First-principles data

gaseous BHF, name: fluorohydridoboron / ωB97M-V//ωB97X-D3(BJ) / weight of B-centered 2p orbitals in the relaxed anion's excess-electron orbital: 52 % / weight of B-centered 2s orbitals in the relaxed anion's excess-electron orbital: 29 % / weight of F-centered 2p orbitals in the relaxed anion's excess-electron orbital: 6 % / weight of H-centered 1s orbitals in the relaxed anion's excess-electron orbital: 5 % / proportion of the additional electron's orbital in the relaxed negative ion not described by the free atoms' occupied shells: 8 % / √⟨r²⟩ of the excess-electron orbital at the anion's equilibrium structure: 1.8 Å
gaseous B(NCO)3, name: tris(isocyanato)borane / ωB97M-V//ωB97X-D3(BJ) / weight of B-centered 2p orbitals in the relaxed anion's excess-electron orbital: 47 % / weight of C-centered 2p orbitals in the relaxed anion's excess-electron orbital: 21 % / weight of O-centered 2p orbitals in the relaxed anion's excess-electron orbital: 13 % / weight of B-centered 2s orbitals in the relaxed anion's excess-electron orbital: 8 % / proportion of the additional electron's orbital in the relaxed negative ion not described by the free atoms' occupied shells: 8 % / √⟨r²⟩ of the excess-electron orbital at the anion's equilibrium structure: 2.3 Å
gaseous BCl2(OSiH3), name: dichloro(siloxy)borane / ωB97M-V//ωB97X-D3(BJ) (remark: the ion is at best metastable) / weight of B-centered 2p orbitals in the relaxed anion's excess-electron orbital: 33 % / weight of Cl-centered 3p orbitals in the relaxed anion's excess-electron orbital: 17 % / weight of B-centered 2s orbitals in the relaxed anion's excess-electron orbital: 16 % / weight of O-centered 2p orbitals in the relaxed anion's excess-electron orbital: 10 % / weight of Si-centered 3p orbitals in the relaxed anion's excess-electron orbital: 7 % / proportion of the additional electron's orbital in the relaxed negative ion not described by the free atoms' occupied shells: 15 %
gaseous BH(OtBu), name: (tert-butoxo)hydridoboron / ωB97M-V//ωB97X-D3(BJ) / weight of B-centered 2p orbitals in the relaxed anion's excess-electron orbital: 51 % / weight of B-centered 2s orbitals in the relaxed anion's excess-electron orbital: 25 % / weight of O-centered 2p orbitals in the relaxed anion's excess-electron orbital: 5 % / weight of H-centered 1s orbitals in the relaxed anion's excess-electron orbital: 5 % / proportion of the additional electron's orbital in the relaxed negative ion not described by the free atoms' occupied shells: 10 % / √⟨r²⟩ of the excess-electron orbital at the anion's equilibrium structure: 1.9 Å